DFT results

Task: estimate the r²SCAN result for SrAuSi [P-6m2].
Answer: bulk modulus 68 GPa

Q: What does r²SCAN give for BaPt3Cu2 [P6/mmm]?
A: The bulk modulus is 140 GPa.